With GGA-PBEsol, we obtain for Sr$_{3}$K$_{3}$P$_{2}$Sb [P-62m] a ΔE$_{f}$ of -0.57 eV/atom.

With GGA-PBEsol, we obtain for Ga$_{4}$PAsSb$_{2}$ [Pmm2] a lowest Γ-point phonon frequency excluding acoustic modes (imaginary reported as negative) of 54.15 1/cm.

Calculations on MgSiO$_{3}$ [R32] (under 8 GPa) with G0W0+BSE yield a RI at 589 nm (incl. excitons) of 1.732. When MgSiO3 (phase not stated) at ambient pressure is measured, the refractive index is 1.65 (at 589 nm).

With r²SCAN, we obtain for Zn3STe2 [Imm2] an electron effective mass of 0.14 m_0.

With r²SCAN+rVV10, we obtain for Si$_{2}$Br [R-3m] a volume per atom of 24.4 Å³/atom.

With r²SCAN, we obtain for CaNiRuGe2 [I-4m2] a D(E) averaged from about 0.4 eV below to about 0.4 eV above E$_{F}$ of 0.399 states/eV per atom.

Calculations on Al$_{4}$In$_{2}$P$_{5}$As [P3m1] with r²SCAN+D3(BJ) yield a volume per atom of 22.3 Å³/atom.

Calculations on Ga$_{2}$Li$_{2}$SeTe$_{3}$ [C2] with r²SCAN+D3(BJ)+SOC yield a volume per atom of 27.6 Å³/atom.

With HSE, we obtain for Ta$_{3}$TiSi$_{2}$ [Fmm2] a volume per atom of 15.8 Å³/atom.

Calculations on Sn$_{8}$SSe$_{3}$Te$_{4}$ [R-3m] with PET-MAD-S 1.6 (machine-learned potential) yield a Voigt–Reuss–Hill shear modulus of 22.88 GPa, a Young's modulus E in the Hill approximation of 58.28 GPa, an elastic stiffness constant C$_{11}$ of 72.84 GPa, an elastic stiffness constant C$_{12}$ of 24.39 GPa, an elastic stiffness constant C$_{13}$ of 33.28 GPa and an elastic stiffness constant C$_{33}$ of 59.02 GPa.

Calculations on ZnLaNi2As2 [P-3m1] (on the lattice of MgLaNi2As2) with GGA-PBEsol yield a ρλ figure of merit for c-axis transport of 16.63 10⁻¹⁶ Ω m².

Calculations on SnCa$_{3}$Se$_{4}$ [P4/mmm] (under 0.5 GPa) with HSE yield a volume per atom of 26.4 Å³/atom.